CaMn₂NAs (space group Cmcm, orthorhombic)
functional: GGA-PBEsol
maximum atom-resolved spin moment: 1.746 μ_B

LiNbO2 (space group P63/mmc), As substituting for O, 1 in 16
functional: SevenNet-l3i5 (machine-learned potential)
ΔE_sub: 6.14 eV

Nb₄ZnSnC₂ (space group P6̄m2, hexagonal), neutral vacant carbon site, 32-site supercell
functional: r²SCAN
average outward breathing displacement of the defect's nearest neighbours: -0.024 Å
maximum host-atom displacement Δr_max: 0.064 Å

Ca₄AsP₇ (space group Cm, monoclinic)
functional: MACE-MPA-0 (machine-learned potential)
remark: doubtful: the cell and its end members may not have kept one structure
ΔE_mix vs. P21/m CaAs₂ and P21/m CaP₂: 6.047 meV/atom

Cd5SSe4 (space group I-4), (100) surface, 19.1 Å film
functional: PET-OMAD-S (machine-learned potential)
γ_surf: 0.62 J m⁻²

Hf2C (space group R-3m), (11-20) surface, 8.1 Å film
functional: WC
remark: doubtful: it includes the strain energy of another functional's geometry
γ_surf: 3.06 J m⁻²

Hf₃ZrS₅Se₃ (space group P3m1, trigonal), vanadium atom occupying a hafnium lattice site (site 2 of 3), substituted fraction x = 1/9
functional: rVV10
remark: doubtful: the moment doesn't fit the electron count, so bands are partly filled on this k-mesh
total spin moment per cell: 1.221 μ_B
maximum atom-resolved spin moment: 1.239 μ_B

HgNO₃I (space group Pnma, orthorhombic), neutral copper interstitial, 48-site supercell
functional: RS-DDH
remark: doubtful
calculated max. energy gap near EF: 1.950 eV

scandium(III) telluride (space group Fddd, orthorhombic), (100) face, 8.1 Å thick film
functional: HSEsol
E_vac − E_VBM: 5.40 eV

CaMgV₄O₁₀ (space group Amm2, orthorhombic)
functional: r²SCAN
maximum atom-resolved spin moment: 0.786 μ_B

portlandite CaH₂O₂, neutral vacant oxygen site, 45-atom simulation cell, with respect to the elemental phases
functional: optB88-vdW
remark: doubtful: it includes the strain energy of another functional's geometry
defect formation energy: 4.30 eV

SnV₂S₆ (space group C2/m, monoclinic)
functional: MGGAC
magnetic moment: 0.22 μB/atom